Relaxed structures from a DFT study of these cases:
- an N vacancy with added 2 H near the interface of Al2SiO5 on GaN(0001)
- an N vacancy near the interface of Al2SiO5 on GaN(0001)

They can include metastable forms and reference structures, such as a clean host or a free molecule. Learned potentials proposed many of the starting structures, and made any amorphous part.

A periodic cell (Al30Ga75H6N74O76Si15, charge +1), relaxed in r2SCAN:
276
Lattice="11.4785 0 0 -0.4415 11.47 0 0.5053 -0.5656 23.5528" pbc="T T T"
N 3.598 0.936 0.027
N 0.475 1.674 0.046
N 1.005 10.154 0.031
N 2.702 3.974 0.078
N 8.078 5.571 0.071
N 10.287 7.863 0.056
N 7.242 8.628 0.051
N 9.39 10.888 0.081
Ga 8.468 0.738 0.512
Ga 5.391 1.514 0.499
Ga 7.573 3.754 0.547
Ga 3.647 7.551 0.545
Ga 10.694 3.016 0.637
Ga 4.513 4.534 0.574
Ga 1.418 5.304 0.615
Ga 9.883 6.019 0.593
Ga 6.703 6.846 0.623
Ga 0.59 8.35 0.647
Ga 5.853 9.851 0.574
Ga 2.825 10.57 0.59
Ga 2.251 2.203 0.678
Ga 8.945 9.097 0.721
Ga -0.321 11.392 0.713
N 8.474 0.702 2.489
N 5.403 1.463 2.483
N 7.604 3.758 2.513
N 4.518 4.518 2.547
N 3.625 7.583 2.539
N 5.85 9.898 2.541
N 2.301 2.206 2.605
N 10.697 2.994 2.583
N 1.434 5.313 2.568
N 9.836 6.055 2.554
N 6.73 6.83 2.582
N 0.574 8.353 2.585
N 8.953 9.116 2.639
N 2.767 10.635 2.557
N -0.335 11.391 2.634
Ga 6.718 0.203 3.175
Ga 3.651 0.94 3.192
Ga 0.535 1.717 3.234
Ga 8.918 2.483 3.162
Ga 5.839 3.247 3.153
Ga 2.756 4.015 3.173
Ga 11.151 4.783 3.196
Ga 8.057 5.545 3.164
Ga 4.953 6.309 3.165
Ga 1.894 7.078 3.224
Ga 10.285 7.831 3.213
Ga 7.162 8.613 3.205
Ga 4.084 9.36 3.188
Ga 1.019 10.133 3.238
Ga 9.357 10.914 3.217
N 6.716 0.195 5.146
N 8.932 2.475 5.122
N 5.843 3.25 5.118
N 2.75 4.009 5.133
N 11.155 4.776 5.145
N 8.063 5.546 5.124
N 4.952 6.317 5.128
N 3.637 0.949 5.16
N 0.544 1.715 5.181
N 1.886 7.08 5.175
N 10.283 7.847 5.162
N 7.162 8.615 5.164
N 4.074 9.378 5.166
N 1.01 10.146 5.199
N 9.365 10.911 5.165
Ga 7.615 3.759 5.737
Ga 4.514 4.533 5.74
Ga 6.72 6.812 5.746
Ga 11.574 -0.067 5.803
Ga 8.479 0.707 5.785
Ga 5.393 1.478 5.77
Ga 2.316 2.234 5.782
Ga 10.694 2.996 5.766
Ga 1.442 5.289 5.775
Ga 9.834 6.055 5.755
Ga 3.654 7.593 5.808
Ga 0.57 8.356 5.806
Ga 8.94 9.115 5.771
Ga 5.831 9.879 5.809
Ga 2.774 10.651 5.854
N 8.469 0.703 7.747
N 5.378 1.498 7.734
N 10.699 2.993 7.721
N 7.628 3.757 7.692
N 4.507 4.532 7.691
N 1.446 5.294 7.726
N 9.856 6.055 7.701
N 6.723 6.799 7.699
N 8.955 9.105 7.727
N 11.552 -0.073 7.767
N 2.293 2.247 7.752
N 3.66 7.593 7.767
N 0.588 8.374 7.761
N 5.825 9.868 7.785
N 2.77 10.674 7.878
Ga 8.944 2.487 8.348
Ga 5.847 3.293 8.29
Ga 11.168 4.771 8.34
Ga 8.082 5.552 8.283
Ga 10.298 7.834 8.341
Ga 7.191 8.569 8.317
Ga 6.685 0.214 8.35
Ga 0.521 1.713 8.359
Ga 2.764 4.039 8.373
Ga 4.965 6.286 8.378
Ga 1.899 7.068 8.376
Ga 0.973 10.16 8.412
Ga 9.333 10.886 8.392
Ga 3.634 1.028 8.461
Ga 4.066 9.341 8.523
N 5.915 3.415 10.237
N 8.14 5.57 10.212
N 6.6 0.202 10.291
N 0.543 1.682 10.328
N 8.976 2.484 10.321
N 2.767 4.009 10.349
N 11.194 4.747 10.296
N 5.004 6.179 10.326
N 1.917 7.035 10.312
N 10.362 7.807 10.283
N 7.28 8.49 10.268
N 0.815 10.16 10.41
N 9.242 10.88 10.371
H 5.885 2.452 10.541
N 4.227 9.128 10.49
H 1.721 10.494 10.745
Ga 2.378 2.164 10.784
Ga 7.706 3.843 10.838
Ga 9.88 6.046 10.849
Ga 6.046 9.784 10.792
Ga 8.363 0.743 10.932
Ga 6.753 6.736 10.883
Ga 0.618 8.295 10.943
Ga 11.393 -0.021 11.023
Ga 10.743 3.003 10.964
Ga 1.449 5.284 10.971
Ga 9 9.012 10.987
Ga 4.846 0.761 11.146
Ga 4.509 4.482 11.083
Ga 3.687 7.374 11.075
Ga 3.825 10.208 12.099
H 9.115 8.745 12.482
O 5.813 10.14 12.619
O 5.392 1.828 12.662
O 2.243 1.996 12.659
O 7.574 3.818 12.675
O 9.794 5.65 12.691
O 6.835 6.377 12.676
O 0.971 8.248 12.749
O 8.249 1.044 12.805
O 3.585 6.849 12.825
O 11.024 0.366 12.882
O 11.13 3.139 12.874
O 4.132 4.079 12.917
O 1.164 5.47 12.862
Al 7.031 2.26 13.336
Al 0.623 1.73 13.479
Al 11.14 4.815 13.497
Al 8.2 5.404 13.504
Al 3.828 2.122 13.591
O 3.42 9.45 13.662
Al 2.169 6.645 13.797
Al 9.429 0.181 13.866
O 8.032 10.081 13.97
Si 0.498 8.807 14.196
Si 6.357 10.001 14.155
Al 6.326 6.947 14.307
O 3.573 0.593 14.388
Si 4.225 4.679 14.444
O 10.43 8.812 14.461
O 8.112 6.98 14.624
O 1.207 10.221 14.565
O 5.964 8.554 14.704
Si 2.824 10.539 14.675
O 5.535 5.485 14.834
Al 8.763 8.608 14.839
O 8.757 4.433 14.869
O 6.963 2.378 15.011
O 0.892 1.692 15.146
O 3.962 3.145 15.118
O 2.939 5.491 15.117
O 1.137 7.526 15.064
O 6.314 -0.356 15.178
O 11.184 5.249 15.267
O 9.701 0.797 15.425
Si 9.753 4.761 16.027
O 3.458 10.286 16.174
Al 11.551 6.776 16.436
O 8.547 9.295 16.375
Si 6.623 2.453 16.538
Al 1.049 0.845 16.586
Al 5.542 -0.332 16.752
Al 3.57 2.493 16.837
O 5.248 1.558 16.857
O 10.11 3.38 16.853
O 9.677 6.129 16.944
Al 9.469 1.399 16.99
O 1.777 3.555 17.017
Al 2.772 5.122 16.992
O 0.751 10.639 17.024
O 6.607 3.913 17.173
O 2.66 1.054 17.347
O 1.441 6.237 17.439
O 11.139 8.194 17.376
O 7.735 1.618 17.471
Al 11.705 3.268 17.732
O 4.028 3.984 17.74
O 3.861 6.684 17.717
O 6.681 6.809 17.711
Al 2.604 10.738 17.679
Si 8.094 9.742 17.805
O 6.473 10.177 17.769
O 11.287 1.416 17.872
Si 0.329 9.443 18.049
O 9.325 -0.239 18.192
Al 8.403 6.757 18.22
O 1.955 9.106 18.363
O 4.192 10.951 18.415
Si 5.306 6.953 18.532
Al 2.379 7.372 18.497
Al 5.601 4.142 18.576
O 8.409 8.48 18.783
O 11.296 4.132 19.179
Al 10.685 0.178 19.255
O 8.795 5.324 19.257
O 4.973 8.356 19.299
Al 5.45 10.119 19.287
O 11.106 10.177 19.267
Al 7.528 1.744 19.358
O 9.148 2.555 19.38
O 5.392 5.631 19.548
O 6.202 2.852 19.612
Si 9.727 4.098 19.655
O 7.115 0.093 19.976
O 2.056 6.96 20.09
O 10.661 0.927 20.905
O 5.374 10.054 21.133
O 1.736 -0.367 21.268
O 7.664 1.998 21.327
O 1.415 2.574 21.284
O 10.085 3.808 21.281
O 2.328 4.735 21.315
O 9.386 7.338 21.284
O 6.366 7.522 21.349
O 4.614 2.622 21.401
O 0.257 8.641 21.447
O 2.95 9.074 21.359
O 8.066 9.884 21.355
Si 6.241 2.953 21.505
Al 0.445 4.239 21.544
O 6.701 4.494 21.491
Al 5.687 5.897 21.506
O 0.227 6.008 21.455
Si 2.453 6.356 21.516
O 4.072 6.698 21.506
Al 4.624 8.46 21.541
Si 6.782 10.832 21.504
Al 9.424 2.147 21.565
Al 0.827 0.997 21.741
Al 7.937 8.167 21.706
Al 3.05 3.209 21.783
Si 10.871 7.323 21.847
Si 1.53 9.602 21.805
H 4.061 0.368 22.558
H 8.54 5.016 22.604
H 9.893 10.247 22.614
N 7.195 -0.319 23.273
N 9.466 1.945 23.445
N 6.318 2.708 23.412
N 2.321 6.534 23.369
N 11.694 4.176 23.497
N 5.483 5.734 23.53
N 4.638 8.752 23.505

A periodic cell (Al30Ga75H6N74O76Si15, charge -1), relaxed in r2SCAN:
276
Lattice="11.4785 0 0 -0.4415 11.47 0 0.5053 -0.5656 23.5528" pbc="T T T"
N 3.58 0.927 0.012
N 0.457 1.668 0.046
N 7.227 8.607 0.042
N 0.986 10.141 0.023
N 2.686 3.971 0.072
N 8.063 5.558 0.069
N 10.271 7.853 0.053
N 9.368 10.875 0.065
Ga 8.453 0.733 0.506
Ga 5.375 1.501 0.494
Ga 7.561 3.738 0.55
Ga 3.629 7.538 0.544
Ga 10.675 3.01 0.641
Ga 4.498 4.525 0.578
Ga 1.407 5.301 0.625
Ga 9.864 6.009 0.609
Ga 6.684 6.829 0.63
Ga 5.838 9.834 0.57
Ga 2.807 10.56 0.587
Ga 2.235 2.197 0.676
Ga 0.575 8.336 0.651
Ga 8.925 9.087 0.725
Ga -0.345 11.381 0.705
N 8.454 0.694 2.476
N 5.384 1.451 2.462
N 7.583 3.745 2.507
N 4.5 4.507 2.534
N 3.603 7.565 2.525
N 5.832 9.886 2.523
N 2.741 10.619 2.537
N 2.276 2.198 2.591
N 10.669 2.987 2.575
N 1.409 5.302 2.563
N 9.809 6.042 2.559
N 6.707 6.817 2.579
N 0.545 8.335 2.576
N 8.928 9.105 2.634
N -0.367 11.377 2.612
Ga 6.697 0.193 3.174
Ga 3.629 0.928 3.183
Ga 0.505 1.702 3.226
Ga 8.894 2.472 3.181
Ga 5.816 3.234 3.163
Ga 2.738 4.007 3.176
Ga 11.128 4.769 3.212
Ga 8.029 5.53 3.184
Ga 4.93 6.293 3.181
Ga 1.869 7.065 3.23
Ga 10.255 7.819 3.229
Ga 7.137 8.6 3.216
Ga 4.064 9.345 3.179
Ga 0.984 10.12 3.228
Ga 9.332 10.903 3.23
N 6.693 0.188 5.126
N 3.609 0.936 5.12
N 0.502 1.693 5.148
N 8.903 2.465 5.129
N 5.814 3.237 5.109
N 2.732 4.008 5.111
N 11.127 4.757 5.149
N 8.025 5.529 5.133
N 4.928 6.299 5.131
N 4.054 9.357 5.13
N 1.853 7.064 5.164
N 10.239 7.829 5.166
N 7.129 8.605 5.162
N 0.958 10.124 5.162
N 9.334 10.897 5.168
Ga 11.549 -0.079 5.826
Ga 8.448 0.694 5.811
Ga 5.359 1.463 5.783
Ga 2.277 2.225 5.753
Ga 10.674 2.97 5.793
Ga 7.576 3.739 5.771
Ga 4.489 4.512 5.777
Ga 1.42 5.268 5.793
Ga 9.799 6.032 5.773
Ga 6.689 6.807 5.776
Ga 3.623 7.58 5.802
Ga 0.534 8.34 5.811
Ga 8.901 9.106 5.801
Ga 5.799 9.881 5.811
Ga 2.728 10.629 5.808
N 5.337 1.478 7.71
N 2.238 2.251 7.652
N 10.683 2.962 7.736
N 7.586 3.738 7.714
N 4.486 4.516 7.719
N 1.42 5.269 7.73
N 9.808 6.026 7.706
N 6.685 6.811 7.722
N 3.622 7.58 7.744
N 0.533 8.332 7.745
N 8.898 9.098 7.75
N 2.699 10.617 7.741
N 11.531 -0.087 7.775
N 8.446 0.689 7.76
N 5.785 9.891 7.769
Ga 11.139 4.746 8.343
Ga 8.028 5.537 8.31
Ga 10.243 7.815 8.345
Ga 6.645 0.236 8.388
Ga 3.535 0.973 8.445
Ga 0.552 1.696 8.427
Ga 8.924 2.476 8.374
Ga 5.802 3.247 8.378
Ga 2.732 3.968 8.41
Ga 4.918 6.286 8.397
Ga 1.864 7.047 8.372
Ga 7.117 8.599 8.374
Ga 4.006 9.363 8.443
Ga 0.943 10.119 8.436
Ga 9.321 10.879 8.428
N 8.068 5.578 10.236
N 6.619 0.296 10.335
N 8.978 2.493 10.333
N 5.89 3.349 10.31
N 11.163 4.729 10.3
N 4.923 6.289 10.348
N 1.871 7.015 10.307
N 10.245 7.776 10.274
N 7.094 8.606 10.324
N 0.606 1.642 10.384
N 2.763 3.934 10.354
N 3.982 9.354 10.419
N 0.819 10.034 10.401
N 9.262 10.865 10.409
Ga 2.893 1.611 10.719
Ga 7.645 3.816 10.85
Ga 9.829 6.013 10.835
Ga 10.784 2.945 10.941
Ga 1.463 5.224 10.891
Ga 6.693 6.791 10.891
Ga 0.519 8.241 10.906
Ga 5.784 9.939 10.876
Ga 11.488 -0.076 11.004
Ga 8.408 0.741 10.953
Ga 4.481 4.502 10.992
Ga 8.89 9.019 10.989
Ga 5.316 1.628 11.083
Ga 3.601 7.525 11.095
Ga 2.59 10.655 11.111
H 9.034 8.637 12.468
H 2.055 3.343 12.62
O 7.707 3.871 12.706
O 9.837 5.742 12.708
O 6.845 6.423 12.688
O 0.932 8.121 12.731
O 5.836 10.238 12.688
O 8.423 1.07 12.843
O 11.128 0.335 12.922
O 11.04 3.143 12.906
O 4.217 4.144 12.907
O 1.218 5.358 12.851
O 3.576 6.985 12.86
O 5.699 1.875 12.968
O 2.168 2.446 12.967
H 4.417 9.921 12.997
O 3.445 9.785 13.222
Al 0.553 1.782 13.545
Al 4.001 2.206 13.486
Al 7.31 2.326 13.476
Al 11.135 4.824 13.474
Al 8.235 5.475 13.488
Al 2.163 6.595 13.76
Al 9.551 0.14 13.87
O 8.124 10.07 13.969
Si 0.548 8.766 14.157
Si 6.463 10.05 14.152
O 3.476 0.743 14.301
Al 6.349 7.011 14.302
Si 4.299 4.71 14.444
O 1.328 10.153 14.447
O 10.498 8.858 14.491
Si 2.884 10.655 14.462
O 8.132 7.026 14.632
O 5.969 8.621 14.701
Al 8.834 8.618 14.834
O 8.779 4.516 14.873
O 5.567 5.562 14.874
O 4.112 3.176 15.112
O 2.967 5.464 15.1
O 1.172 7.498 15.058
O 6.486 -0.304 15.203
O 0.771 1.715 15.216
O 7.344 2.368 15.165
O 11.219 5.234 15.27
O 9.758 0.673 15.474
Si 9.785 4.756 16.029
O 3.552 10.334 15.958
Al 0.114 6.755 16.422
O 8.596 9.25 16.393
Al 1.078 0.842 16.596
Si 6.735 2.441 16.595
Al 5.634 -0.343 16.702
O 5.341 1.546 16.817
Al 3.665 2.458 16.758
O 10.11 3.355 16.846
O 0.806 10.609 16.92
Al 9.493 1.348 16.99
O 1.79 3.533 16.998
Al 2.792 5.074 16.957
O 9.724 6.112 16.965
O 6.654 3.899 17.227
O 2.73 1.024 17.261
O 1.477 6.205 17.421
O 11.185 8.173 17.369
Al 2.671 10.69 17.485
O 7.79 1.584 17.573
Al 0.24 3.251 17.703
O 4.048 3.935 17.729
O 3.9 6.641 17.686
O 6.718 6.792 17.722
Si 8.149 9.705 17.82
O 6.534 10.143 17.778
O 11.322 1.396 17.9
Si 0.406 9.432 17.982
O 9.379 -0.288 18.224
Al 8.44 6.736 18.217
O 2.04 9.079 18.236
O 4.23 10.881 18.292
Si 5.33 6.922 18.515
Al 2.423 7.342 18.456
Al 5.598 4.109 18.591
O 8.462 8.446 18.802
O 11.308 4.121 19.15
Al 5.461 10.082 19.248
O 11.233 10.19 19.215
Al 10.747 0.151 19.256
O 8.813 5.312 19.268
O 4.976 8.328 19.265
Al 7.542 1.731 19.41
O 9.165 2.55 19.461
O 5.392 5.607 19.543
O 6.196 2.821 19.629
Si 9.756 4.097 19.662
O 7.107 0.078 19.985
O 2.059 6.965 20.051
O 10.674 0.902 20.904
O 5.355 10.027 21.1
O 1.738 -0.367 21.28
O 7.658 1.988 21.343
O 1.41 2.57 21.291
O 10.119 3.825 21.289
O 2.322 4.729 21.296
O 9.381 7.301 21.287
O 6.35 7.502 21.339
O 2.926 9.057 21.346
O 8.044 9.847 21.343
O 4.6 2.613 21.4
O 0.228 8.648 21.438
Al 9.431 2.151 21.538
Si 6.23 2.939 21.518
O 6.687 4.482 21.488
Al 5.664 5.882 21.507
O 0.271 6.026 21.459
Si 2.417 6.357 21.493
O 4.048 6.687 21.488
Al 4.602 8.443 21.54
Si 6.763 10.798 21.497
Al 0.456 4.239 21.57
Al 7.926 8.133 21.703
Al 0.825 0.994 21.751
Al 3.042 3.208 21.784
Si 1.514 9.596 21.804
Si 10.865 7.318 21.852
H 4.039 0.36 22.544
H 8.526 5.007 22.602
H 9.866 10.232 22.6
N 7.177 -0.336 23.256
N 9.457 1.938 23.425
N 6.303 2.698 23.407
N 2.307 6.529 23.357
N 11.684 4.175 23.502
N 5.465 5.724 23.517
N 4.621 8.74 23.49

A periodic cell (Al30Ga75H6N74O76Si15, charge -1), relaxed in r2SCAN:
276
Lattice="11.4785 0 0 -0.4415 11.47 0 0.5053 -0.5656 23.5528" pbc="T T T"
N 3.578 0.936 0.014
N 0.458 1.675 0.049
N 7.228 8.617 0.031
N 0.986 10.148 0.026
N 2.687 3.978 0.075
N 8.065 5.566 0.067
N 10.272 7.859 0.056
N 9.368 10.884 0.064
Ga 8.45 0.74 0.499
Ga 5.374 1.508 0.492
Ga 7.564 3.746 0.545
Ga 3.629 7.547 0.538
Ga 10.675 3.016 0.641
Ga 4.5 4.533 0.577
Ga 1.408 5.31 0.626
Ga 9.865 6.017 0.61
Ga 6.687 6.84 0.623
Ga 5.839 9.842 0.561
Ga 2.808 10.567 0.585
Ga 2.235 2.205 0.68
Ga 0.576 8.344 0.651
Ga 8.924 9.095 0.72
Ga -0.345 11.389 0.706
N 8.458 0.703 2.474
N 5.385 1.46 2.463
N 7.588 3.754 2.506
N 4.503 4.518 2.536
N 3.604 7.576 2.522
N 5.835 9.896 2.517
N 2.743 10.63 2.537
N 2.278 2.208 2.596
N 10.673 2.995 2.578
N 1.412 5.313 2.567
N 9.812 6.052 2.561
N 6.711 6.828 2.574
N 0.547 8.346 2.576
N 8.932 9.116 2.631
N -0.363 11.389 2.615
Ga 6.701 0.202 3.17
Ga 3.631 0.938 3.184
Ga 0.509 1.711 3.233
Ga 8.898 2.481 3.179
Ga 5.821 3.243 3.157
Ga 2.741 4.018 3.177
Ga 11.129 4.778 3.211
Ga 8.031 5.54 3.181
Ga 4.934 6.306 3.174
Ga 1.872 7.079 3.228
Ga 10.259 7.831 3.229
Ga 7.141 8.612 3.21
Ga 4.068 9.356 3.174
Ga 0.987 10.131 3.228
Ga 9.337 10.914 3.231
N 6.701 0.2 5.122
N 3.611 0.947 5.125
N 8.911 2.476 5.13
N 5.821 3.249 5.104
N 2.735 4.024 5.118
N 11.129 4.767 5.149
N 8.029 5.541 5.132
N 4.934 6.314 5.125
N 4.06 9.369 5.125
N 0.511 1.703 5.16
N 1.855 7.085 5.163
N 10.246 7.843 5.168
N 7.137 8.619 5.157
N 0.962 10.137 5.162
N 9.347 10.91 5.171
Ga 11.562 -0.07 5.843
Ga 8.457 0.705 5.808
Ga 5.365 1.474 5.776
Ga 2.284 2.238 5.758
Ga 10.681 2.98 5.799
Ga 7.583 3.748 5.768
Ga 4.501 4.528 5.761
Ga 1.418 5.292 5.78
Ga 9.803 6.046 5.769
Ga 6.696 6.824 5.77
Ga 3.627 7.594 5.797
Ga 0.537 8.361 5.82
Ga 8.906 9.12 5.801
Ga 5.805 9.893 5.806
Ga 2.732 10.633 5.809
N 5.342 1.493 7.702
N 2.253 2.277 7.67
N 10.696 2.972 7.746
N 7.591 3.745 7.713
N 4.499 4.537 7.709
N 1.415 5.304 7.721
N 9.813 6.04 7.703
N 6.694 6.829 7.716
N 3.625 7.592 7.739
N 8.906 9.117 7.748
N 2.709 10.619 7.738
N 11.557 -0.078 7.799
N 8.459 0.701 7.755
N 0.536 8.362 7.758
N 5.792 9.904 7.76
Ga 2.737 4.02 8.332
Ga 11.14 4.76 8.342
Ga 8.032 5.548 8.299
Ga 10.245 7.831 8.345
Ga 6.655 0.247 8.379
Ga 3.547 0.979 8.425
Ga 0.568 1.706 8.449
Ga 8.933 2.483 8.378
Ga 5.807 3.256 8.372
Ga 4.929 6.308 8.386
Ga 1.866 7.082 8.374
Ga 7.125 8.621 8.376
Ga 4.019 9.374 8.448
Ga 9.336 10.895 8.435
Ga 0.974 10.136 8.496
N 8.06 5.575 10.222
N 6.628 0.311 10.309
N 8.986 2.496 10.337
N 5.883 3.355 10.31
N 2.765 4.173 10.307
N 11.158 4.74 10.302
N 4.939 6.293 10.335
N 1.868 7.076 10.312
N 10.227 7.776 10.271
N 7.105 8.623 10.321
N 0.638 1.652 10.401
N 4.028 9.293 10.404
N 9.281 10.881 10.411
N 0.844 10.026 10.477
H 2.463 3.254 10.632
Ga 3.042 1.119 10.753
Ga 7.652 3.817 10.849
Ga 9.807 6.018 10.832
Ga 1.386 5.356 10.932
Ga 6.708 6.815 10.871
Ga 0.479 8.251 10.937
Ga 5.778 9.949 10.917
Ga 11.509 -0.071 11.031
Ga 8.409 0.735 10.967
Ga 10.79 2.946 10.956
Ga 4.545 4.546 11.033
Ga 8.889 9.041 10.995
Ga 5.363 1.636 11.089
Ga 3.628 7.512 11.109
Ga 2.679 10.372 11.372
H 9.074 8.69 12.475
O 5.986 10.41 12.631
O 7.687 3.876 12.703
O 9.814 5.756 12.698
O 6.825 6.414 12.66
H 2.019 3.432 12.798
O 3.558 6.912 12.848
O 0.884 8.068 12.763
O 11.131 0.337 12.934
O 8.447 1.091 12.852
O 11.024 3.147 12.908
O 4.199 4.137 12.885
O 1.186 5.345 12.87
O 5.692 1.901 12.963
O 2.156 2.487 12.972
O 3.299 9.759 13.056
Al 0.552 1.791 13.548
Al 3.976 2.171 13.475
Al 7.311 2.326 13.481
Al 11.082 4.822 13.501
Al 8.213 5.481 13.488
Al 2.146 6.59 13.778
Al 9.545 0.128 13.888
O 8.137 10.057 14.015
Si 6.442 10.075 14.099
O 3.429 0.697 14.23
Si 0.525 8.742 14.19
Al 6.303 7.017 14.26
Si 2.855 10.589 14.341
Si 4.284 4.692 14.431
O 1.255 10.154 14.47
O 8.076 7.007 14.632
O 5.924 8.635 14.601
O 10.478 8.735 14.557
O 8.844 4.501 14.825
O 5.553 5.55 14.844
Al 8.797 8.593 14.866
O 4.097 3.154 15.088
O 2.955 5.441 15.097
O 1.202 7.5 15.092
O 6.508 -0.305 15.199
O 0.743 1.75 15.222
O 7.353 2.377 15.168
O 11.229 5.241 15.29
O 9.775 0.648 15.494
O 3.538 10.294 15.862
Si 9.789 4.752 16.035
Al 0.111 6.757 16.431
O 8.587 9.189 16.441
Al 1.05 0.81 16.563
Si 6.728 2.428 16.593
Al 5.609 -0.364 16.656
Al 3.643 2.446 16.744
O 5.331 1.537 16.801
O 10.105 3.352 16.849
O 0.768 10.584 16.918
Al 9.486 1.325 17.004
O 1.8 3.514 17.003
Al 2.789 5.062 16.959
O 9.694 6.109 16.959
O 2.717 0.99 17.195
O 6.654 3.889 17.224
O 1.471 6.184 17.427
O 11.173 8.142 17.422
Al 2.653 10.649 17.391
O 7.784 1.576 17.575
Al 0.241 3.23 17.692
O 4.051 3.922 17.713
O 3.893 6.629 17.681
O 6.707 6.787 17.728
O 6.525 10.13 17.784
O 11.316 1.38 17.897
Si 8.133 9.687 17.851
Si 0.398 9.417 18
O 9.373 -0.304 18.241
Al 8.43 6.735 18.223
O 2.037 9.064 18.21
O 4.203 10.842 18.226
Al 2.416 7.332 18.449
Si 5.318 6.915 18.518
Al 5.594 4.105 18.583
O 8.435 8.435 18.849
O 11.311 4.109 19.139
Al 5.428 10.079 19.226
O 11.238 10.182 19.234
Al 10.749 0.142 19.261
O 8.816 5.31 19.27
O 4.953 8.319 19.269
Al 7.537 1.734 19.408
O 9.163 2.548 19.464
O 5.379 5.599 19.544
O 6.193 2.826 19.631
Si 9.762 4.094 19.655
O 7.082 0.09 19.978
O 2.058 6.969 20.049
O 10.676 0.903 20.906
O 5.341 10.029 21.084
O 1.741 -0.361 21.288
O 7.657 1.99 21.344
O 1.412 2.574 21.295
O 10.126 3.825 21.284
O 2.321 4.734 21.299
O 9.382 7.303 21.292
O 6.347 7.504 21.334
O 2.921 9.055 21.348
O 8.034 9.86 21.336
O 4.601 2.617 21.404
O 0.226 8.653 21.444
Al 9.432 2.154 21.532
Si 6.231 2.944 21.516
O 6.688 4.487 21.49
Al 5.662 5.884 21.505
O 0.275 6.032 21.463
Si 2.412 6.362 21.493
O 4.044 6.688 21.491
Al 4.598 8.444 21.529
Si 6.748 10.805 21.484
Al 0.457 4.242 21.573
Al 7.925 8.142 21.685
Al 0.825 0.999 21.753
Al 3.043 3.213 21.787
Si 1.512 9.601 21.807
Si 10.866 7.322 21.855
H 4.035 0.371 22.547
H 8.533 5.015 22.6
H 9.87 10.241 22.598
N 7.17 -0.33 23.248
N 9.458 1.945 23.422
N 6.304 2.705 23.409
N 2.306 6.535 23.359
N 11.684 4.181 23.506
N 5.467 5.731 23.518
N 4.62 8.748 23.485
